| Compound | System | Theory | Remark | Log10 of the equilibrium fractional coverage by the intact molecule, ignoring reactions (250 °C) |
|---|---|---|---|---|
| clean (0001) surface of ruthenium | bis(ethylcyclopentadienyl)ruthenium adsorbed on a full inhibitor layer of butyl(dimethylamino)dimethylsilane (bound by SiMe2(nBu)(NMe2) → SiC8H20N* + ½ H2; 1.9 per nm²), 1.57 nm² cell, gas at 10 Pa | transition-state theory on optB88-vdW//r²SCAN+rVV10 | not checked against measurements; with estimated vibrations | -4.6 |